Q: What does r2SCAN give for ZnTaAsO6 [P312]?
A: The formation enthalpy is -1.99 eV/atom.

Task: estimate the r2SCAN result for LuPtP [P-6m2].
Answer: formation enthalpy -1.42 eV/atom

Task: estimate the r2SCAN result for LiScO2 [R-3m].
Answer: formation enthalpy -3.20 eV/atom

Task: estimate the r2SCAN result for Sc4O5S [P-3m1].
Answer: formation enthalpy -3.52 eV/atom

Task: estimate the optB86b-vdW result for α-PbO2 [Pbcn].
Answer: formation enthalpy -0.93 eV/atom
Experiment gives it a formation enthalpy of -265.95 kJ/mol (α (columbite type)).

Q: What does r2SCAN give for Ce2Ru2Al [Cmce]?
A: The formation enthalpy is -0.52 eV/atom.

Task: estimate the r2SCAN result for La2O2(CN2) [Fmmm].
Answer: formation enthalpy -2.25 eV/atom

Task: estimate the r2SCAN result for ZrCuAs2 [P4/nmm].
Answer: formation enthalpy -0.68 eV/atom